Calculated properties

At the harmonic transition-state theory on RPBE//rev-vdW-DF2 level, the elementary step cyclo[CH2CH2CH2CH2CH2CH2CHCH]* → cyclo[CH2CH2CH2CHCH2CH2CHCH]* + H* on the Pt(111) surface shows a base-10 logarithm of the forward reaction rate constant in s⁻¹ at 200 °C of -3.0, a base-10 logarithm of the forward reaction rate constant in s⁻¹ at 300 °C of -0.3, a base-10 logarithm of the forward reaction rate constant in s⁻¹ at 400 °C of 1.5, a log10 of the site-normalized backward rate constant in s⁻¹ at unit coverages, 300 °C of 5.3 and a log10 of the reactive sticking probability at 300 °C of -15.5. At the PBEsol ΔSCF on r²SCAN+rVV10 geometries level, a Ni atom (in C3NiO3; bonded to 3 C, and to 3 Al of the surface) of the adsorbed product of the step Ni(CO)4 → Ni(CO)3* + CO* on bare Al(111) (coverage 0.91 per nm²) (remark: its lab check passed, but had no case like this; its calibration, in a metal, may not carry over; the product may have lower forms; less sure for a transition metal in a compound) shows a Ni 2p3/2 core-level binding energy relative to EF (calibrated against one experimental peak) of 854.87 eV. At the PBE0-D3(BJ)/SMD//B3LYP-D4 level, HF attack on a Si(OH)2F-OSi(OH)3 cluster representing SiO2 with Si–O bond rupture in aqueous medium (1 M etchant, 6 more waters treated explicitly, associative channel) (remark: this method missed its lab check) shows a ΔG(separated reactants → product complex) at 25 °C of 7.0 kJ/mol. At the RPBE//rev-vdW-DF2 level, the reaction MoO2(acac)2* → MoO(acac)2* + O* on Mo(110) precovered with 14.3 Zn per nm² (1.75 nm² cell, acac: acetylacetonate) (remark: the reactant is unbound in this method, so this means little) shows an Ea from the adsorbed reactant of 2.10 eV. At the DFT (r2SCAN) level, MgZnO2 (Pmc21) with 6.25% of the Mg sites occupied by W (1.3×10²¹ cm⁻³) (long-range-ordered alloy, q = 0 dopant with periodic images, r2SCAN lattice of the undoped host, site point group m, no SOC) (remark: not checked against measurements; another form is close in energy, and other methods may prefer it) shows a calculated mean energy of the lowest majority-channel dopant-induced gap band relative to the valence-band maximum of 2.33 eV, a calculated minimum energy of the lowest spin-majority impurity band in the band gap, measured from the valence band maximum of 1.96 eV, a calculated E_top − E_VBM of the lowest majority-spin in-gap impurity band of 2.41 eV, a fractional occupation of the lowest-energy majority-spin impurity band in the gap of 100 %, a tungsten share of the lowest majority-spin impurity-derived band in the band gap of 54 % and a share on W's neighbours of the lowest majority-spin impurity band in the gap of 17 %. At the DFT (r2SCAN) level, the 12 O atoms (those within 4 Å of the defect) at an O vacancy holding one H (charge -1; as H on metal; the missing O was bonded to 3 Ga; nearest metals Ga at 1.6 Å, Ga at 1.7 Å, Ga at 2.2 Å, Zn at 3.3 Å and Ga at 3.5 Å) in amorphous Ga-Zn oxide (Ga:Zn = 2:1) (remark: not checked against measurements; a learned potential made the glass; metals trap two of the electrons; without the cell's charged background, about 0.2 eV higher per unit of positive charge) shows a site-averaged initial-state O 1s CLBE shift relative to the same sites without the defect of -0.23 eV. At the hybrid DFT (HSE06) level, hafnium-site copper (Cu_Hf) in zircon-type hafnium(IV) silicate (charge -2, spin 1/2, about C2v symmetry, nucleus: O with 1 Si at 1.61 Å, 1 Cu at 2.11 Å and 1 Hf at 2.17 Å, 2.11 Å from the atom with the most spin, mean of 2 alike) shows a ¹⁷O A_iso of -33.2 MHz, an anisotropic part b of the ¹⁷O hyperfine interaction (A∥ = a_iso + 2b) of -5.31 MHz, an integrated spin magnetization in the atom's Voronoi volume of 0.027 electrons, a site-projected net spin of s character (PAW sphere) of 0.004 electrons and a p contribution to the site's PAW-sphere spin magnetisation of 0.023 electrons. At the HSE06 on r²SCAN geometries level, V_C at the C core of the basal-plane 90° Shockley partial in carborundum (P63mc) (4H polytype, Burgers vector 1/3⟨1-100⟩, line along ⟨11-20⟩, glide plane (0001), core structure: glide set, with the single-period reconstruction, one defect per 12.3 Å of line) (remark: the same calculation in r2SCAN missed its lab check in Si; may include the metastable core's own relaxation) shows a segregation energy to the dislocation with EF at VBM + 0.51 eV, sign chosen so that positive means attraction of 2.10 eV and a segregation energy to the dislocation with EF at VBM + 2.61 eV, sign chosen so that positive means attraction of 4.20 eV. According to rev-vdW-DF2, the reaction cyclo[CCCH2CH2CH(O)CCHCH]* → CHCHCCH(O)CH2CH2CC* on Ir(100) (remark: this method missed its lab check) has an Ea from the adsorbed reactant of 0.76 eV. According to PBE0-D3(BJ)//ωB97X-D3(BJ), the product complex of the gas-phase ligand exchange TiHCpCl2 + SiH4 → TiH2CpCl + SiH3Cl (multiplicity = 1) (remark: not checked against measurements) has an enthalpy at 298 K with respect to the infinitely separated reactants of 32.4 kJ/mol. According to hybrid DFT (HSE06), interstitially incorporated O close to where the Al2O3 film meets the 4H-SiC(0001) substrate (4.6 Å into the amorphous Al2O3 from interface 2, the C face, (000-1), of 4H-SiC against Al2O3, bonded to 3 Al at charge -2, Fermi level at the VBM of 4H-SiC, against O2 molecules) (remark: one site in one model; not checked against measurements) has a formation energy of the -2 charge state of 0.18 eV. According to HISS, C_O with added H near the a-Al2O3/a-InGaZn4O7 interface (at a depth of 0.3 Å in amorphous Al2O3 from interface 1) (remark: one site in one model; one charge is only metastable; the same calculation in HSE06 missed its lab check) has a +1/0 CTL referenced to the VBM of amorphous InGaZn4O7 of 3.41 eV. At the r²SCAN+rVV10 level, a shorted capacitor of wurtzite AlN (0001) between Ru(0001) electrodes (8 cation planes thick, hcp Ru strained to fit the film, abrupt single-domain model, with 1 N added for each outermost cation at its top interface, polarized toward the top interface, at the interface that the polarization points toward) (remark: not checked against measurements) shows a 2D density of N(film)···Ru(electrode) close contacts of 36.0 per nm², a shortest contact distance between film N and electrode Ru atoms of 1.98 Å, a mean contact distance between the film's nitrogen and the electrode's ruthenium atoms of 1.99 Å, a 2D density of Al(film)···Ru(electrode) close contacts of 12.0 per nm², a shortest contact distance between film Al and electrode Ru atoms of 3.18 Å and a mean contact distance between the film's aluminum and the electrode's ruthenium atoms of 3.18 Å. According to DD-PBE0 on HSE06 geometries, a pair made of germanium-site tin and a missing silicon atom (Sn_Ge–V_Si) in zinc-blende Si0.5Ge0.5 (an ordered alloy, charge +1, spin 1/2, about Cs symmetry, nucleus: Si with 3 Ge at 2.39 to 2.44 Å and 1 Sn at 2.71 Å, 4.37 Å from the atom with the most spin, mean of 2 alike) (remark: sensitive to the k-mesh; rough, as it's sensitive to the k-mesh; the isotropic part lacks core polarization) has an isotropic part of the ²⁹Si hyperfine tensor of -6.65 MHz and an axial spin-dipolar term b of the ²⁹Si A-tensor (A∥ = a_iso + 2b) of -1.82 MHz. At the ωB97M-V/SMD//B3LYP-D4 level, the reaction of HF2⁻ with the SiGe oxide model cluster Ge(OH)3-OSiH3 in water that breaks the Ge–O bond (1 further explicit water, etchant at 1 mol/L, associative path) (remark: this method missed its lab check; with so few waters the barrier may be far off) shows a ΔE‡_elec(gas) contribution to ΔG‡ (25 °C) of -118.2 kJ/mol, a ΔΔG‡_solv (continuum model, 25 °C) of 72.5 kJ/mol, a zero-point vibrational energy (ZPVE) contribution to the Gibbs energy of activation at 25 °C of 9.2 kJ/mol, a thermal enthalpy correction to ΔG‡ (excluding ZPE) at 25 °C of -3.4 kJ/mol and a −TΔ‡S (25 °C) of 61.1 kJ/mol. According to binary-encounter-Bethe (BEB) theory on G0W0 levels//ωB97X-D3(BJ), gaseous BCl2(OSiH3) (name: dichloro(siloxy)borane) (remark: not checked against measurements) has a total electron-impact ionization cross section at 100 eV of 13.2 Å², a total electron-impact ionization cross section at 200 eV of 10.4 Å², a total electron-impact ionization cross section at 500 eV of 6.00 Å² and a total electron-impact ionization cross section at 1000 eV of 3.62 Å².